First-principles data

scission of SiH3CH3* into CH3* and SiH3* on Si-terminated MoSi2 (112) in its tetragonal form, precovered with 16.9 F atoms per nm², periodic surface cell of 1.24 square nanometres by harmonic transition-state theory on optB88-vdW//rev-vdW-DF2 (remark: the same calculation in rev-vdW-DF2 missed its lab check on clean surfaces' barriers; the surface itself rearranges; the layer has a lower arrangement that the search missed; the layer rearranges into a higher form than its reference, and a lower one may exist; may include a further rebuilding of the surface) → log10 of the forward rate constant in s⁻¹ at 200 °C -26.0, log10 of the forward rate constant in s⁻¹ at 300 °C -19.7, log10 of the forward rate constant in s⁻¹ at 400 °C -15.2
reaction Ni(iPr-dad)2* → Ni(CH3CH(CH3)NCHCHNC(CH3)CH3)(iPr-dad)* + H* on Al/Ni-terminated NiAl(110) precovered with 7.3 CH3 per nm², 1.64 nm² cell, iPr-dad: 1,4-diisopropyl-1,4-diazabutadiene by harmonic transition-state theory on optB88-vdW//rev-vdW-DF2 (remark: the same calculation in rev-vdW-DF2 missed its lab check on clean surfaces' barriers; the barrier may be too high, as the path starts above the reactants' lowest state; may be too fast, as any rise to the separated fragments isn't counted) → log10 of the forward rate constant in s⁻¹ at 200 °C 0.1, log10 of the forward rate constant in s⁻¹ at 300 °C 2.2, log10 of the forward rate constant in s⁻¹ at 400 °C 3.7, log10(sr) at 300 °C, with sr the reactive sticking coefficient without blocking by the layer -7.6
the reaction Ir(MeCp)(cod)* + O* → Ir(MeCp)* + cyclo[CH(O)CH2CH2CHCHCH2CH2CH]* on Ir(111) precovered with 7.4 O per nm², 1.61 nm² cell, cod: 1,5-cyclooctadiene by harmonic transition-state theory on r²SCAN+rVV10//rev-vdW-DF2 (remark: the same calculation in rev-vdW-DF2 missed its lab check on clean surfaces' barriers; includes a transfer of charge that depends on the cell, and is probably overstated; DFT didn't follow the whole path; may be too fast, as any rise to the separated fragments isn't counted) → log10 of the site-normalized forward rate constant in s⁻¹ at unit coverages, 200 °C -11.6, log10 of the site-normalized forward rate constant in s⁻¹ at unit coverages, 300 °C -7.1, log10 of the site-normalized forward rate constant in s⁻¹ at unit coverages, 400 °C -4.0
HF_ads → F_ads + H_ads on RuAl(110), Al/Ru-terminated by harmonic transition-state theory on r²SCAN+rVV10//rev-vdW-DF2 (remark: the same calculation in rev-vdW-DF2 missed its lab check on barriers; the slab's lower magnetic state isn't used) → log10 of the forward rate constant in s⁻¹ at 200 °C 10.4, log10 of the forward rate constant in s⁻¹ at 300 °C 10.6, log10 of the forward rate constant in s⁻¹ at 400 °C 10.8, log₁₀(k_−1/s⁻¹), reverse step, per site with θ = 1 for each reacting adsorbate, T = 300 °C -0.7, log10 of the probability of reaction per surface impingement from the gas at 300 °C -0.5
cleavage of adsorbed SiH3N(CH3)2 to adsorbed SiH2N(CH3)2 plus adsorbed H on Ni/Si-terminated NiSi(111) precovered to 1.9 dmap per nm², 1.54 nm² cell, dmap: 1-dimethylamino-2-propoxide by harmonic transition-state theory on r²SCAN+rVV10//rev-vdW-DF2 (remark: the same calculation in rev-vdW-DF2 missed its lab check on clean surfaces' barriers; an adsorbed state may be short-lived; the layer has a lower arrangement that the search missed; may be too fast, as any rise to the separated fragments isn't counted) → log10 of the forward rate constant in s⁻¹ at 200 °C 12.9, log10 of the forward rate constant in s⁻¹ at 300 °C 12.9, log10 of the forward rate constant in s⁻¹ at 400 °C 12.9
surface reaction Rh(CH3)(PF3)2(ads) + H(ads) → Rh(PF3)2(ads) + CH4(ads) on Rh(100) by harmonic transition-state theory on r²SCAN+rVV10//rev-vdW-DF2 (remark: the same calculation in rev-vdW-DF2 missed its lab check on barriers; a bond is so stretched that an adsorbate may be little more than its pieces; the barrier may be far too high, as the path may not begin at the reactant's lowest pose) → log10 of the site-normalized forward rate constant in s⁻¹ at unit coverages, 200 °C 3.8, log10 of the site-normalized forward rate constant in s⁻¹ at unit coverages, 300 °C 5.5, log10 of the site-normalized forward rate constant in s⁻¹ at unit coverages, 400 °C 6.7
*MoO2I2 → *MoO2I + *I on Mo(321) predosed with hydrogen to 10.8 atoms nm⁻², periodic surface cell of 1.11 square nanometres by harmonic transition-state theory on rev-vdW-DF2 (remark: this method missed its lab check on clean surfaces' barriers; the layer rearranges into a higher form than its reference, and a lower one may exist; it may split as it lands; may be too fast, as any rise to the separated fragments isn't counted) → log10 of the forward rate constant in s⁻¹ at 200 °C 11.2, log10 of the forward rate constant in s⁻¹ at 300 °C 11.5, log10 of the forward rate constant in s⁻¹ at 400 °C 11.6
the reaction Ru(acac)2(CO)2* → Ru(acac)(CO)2* + acac* on Ru(0001) precovered with 5.7 CO per nm², 1.59 nm² cell, acac: acetylacetonate by harmonic transition-state theory on r²SCAN+rVV10//rev-vdW-DF2 (remark: the same calculation in rev-vdW-DF2 missed its lab check on clean surfaces' barriers; a lower path may have been missed; DFT didn't follow the whole path; may be too fast, as any rise to the separated fragments isn't counted) → log10 of the forward rate constant in s⁻¹ at 200 °C 1.2, log10 of the forward rate constant in s⁻¹ at 300 °C 3.4, log10 of the forward rate constant in s⁻¹ at 400 °C 5.0
the reaction CoH(PF3)4* + H* → Co(PF3)4* + H2* on Co/Si-terminated CoSi(100) precovered with 10.2 H per nm², 1.56 nm² cell by harmonic transition-state theory on r²SCAN+rVV10//rev-vdW-DF2 (remark: the same calculation in rev-vdW-DF2 missed its lab check on clean surfaces' barriers; the slab's lower magnetic state isn't used; may be too fast, as any rise to the separated fragments isn't counted) → log10 of the site-normalized forward rate constant in s⁻¹ at unit coverages, 200 °C 5.8, log10 of the site-normalized forward rate constant in s⁻¹ at unit coverages, 300 °C 7.0, log10 of the site-normalized forward rate constant in s⁻¹ at unit coverages, 400 °C 7.8
the reaction SiF3CH3* → SiF2CH3* + F* on Si-terminated Mo5Si3(110) by harmonic transition-state theory on optB88-vdW//rev-vdW-DF2 (remark: the same calculation in rev-vdW-DF2 missed its lab check on barriers) → log10 of the forward rate constant in s⁻¹ at 200 °C 1.1, log10 of the forward rate constant in s⁻¹ at 300 °C 2.9, log10 of the forward rate constant in s⁻¹ at 400 °C 4.2, log₁₀(k_−1/s⁻¹), reverse step, per site with θ = 1 for each reacting adsorbate, T = 300 °C 2.7, log10 of the probability of reaction per surface impingement from the gas at 300 °C -9.3
the reaction Pt(CH3)3(Cp)* + H* → Pt(CH3)2(Cp)* + CH4* on Pt(111) by harmonic transition-state theory on RPBE//rev-vdW-DF2 → log10 of the site-normalized forward rate constant in s⁻¹ at unit coverages, 200 °C -1.5, log10 of the site-normalized forward rate constant in s⁻¹ at unit coverages, 300 °C 1.1, log10 of the site-normalized forward rate constant in s⁻¹ at unit coverages, 400 °C 2.9
reaction Al(CH3)Cl* → Al(CH3)* + Cl* on Al-terminated D023-ZrAl3(110) by harmonic transition-state theory on rev-vdW-DF2 (remark: this method missed its lab check on barriers) → log10 of the forward rate constant in s⁻¹ at 200 °C 11.5, log10 of the forward rate constant in s⁻¹ at 300 °C 11.7, log10 of the forward rate constant in s⁻¹ at 400 °C 11.9, log₁₀(k_−1/s⁻¹), reverse step, per site with θ = 1 for each reacting adsorbate, T = 300 °C 11.2
the reaction HfBr4* + SiCl3* → HfBr3* + SiBrCl3* on Si-terminated HfSi(210) (axes b < c < a) by harmonic transition-state theory on r²SCAN+rVV10//rev-vdW-DF2 (remark: the same calculation in rev-vdW-DF2 missed its lab check on barriers; only an estimate, as no saddle converged) → log10 of the site-normalized forward rate constant in s⁻¹ at unit coverages, 200 °C -8.9, log10 of the site-normalized forward rate constant in s⁻¹ at unit coverages, 300 °C -4.9, log10 of the site-normalized forward rate constant in s⁻¹ at unit coverages, 400 °C -2.0, log₁₀(k_−1/s⁻¹), reverse step, per site with θ = 1 for each reacting adsorbate, T = 300 °C 13.1
CH2NH* → CHNH* + H* step on the (101) face of Al/Cu-terminated θ-CuAl2 by harmonic transition-state theory on r²SCAN+rVV10//rev-vdW-DF2 (remark: the same calculation in rev-vdW-DF2 missed its lab check on barriers) → log10 of the forward rate constant in s⁻¹ at 200 °C 3.4, log10 of the forward rate constant in s⁻¹ at 300 °C 5.2, log10 of the forward rate constant in s⁻¹ at 400 °C 6.5, log₁₀(k_−1/s⁻¹), reverse step, per site with θ = 1 for each reacting adsorbate, T = 300 °C 6.0, log10 of the probability of reaction per surface impingement from the gas at 300 °C 0.0